Calculated properties

SiGe (P63/mmc); PBE (remark: doubtful: it includes the strain energy of another functional's geometry); total-energy difference E − E_Imm2: 329.4 meV per atom
4H-SiC (P6_3mc, #186), P63mc starting geometry; PBEsol (remark: doubtful: it includes the strain energy of another functional's geometry); total-energy difference E − E_Imm2: -362.1 meV per atom